Calculated properties

Ti_5 cluster on 1L-WS2, unreacted adsorbed state by GGA-PBEsol (remark: the same calculation in r2SCAN+rVV10 missed its lab check; rests on an intact structure that is metastable against reacting with the surface) → energy of the heaped or upright form less the flat-lying form 0.37 eV
a 2-atom Ni cluster on monolayer WSe2, unreacted with the surface by r2SCAN+rVV10 (remark: this method missed its lab check; an atom lies within the surface; the flat form isn't level) → energy of the heaped or upright form less the flat-lying form 0.81 eV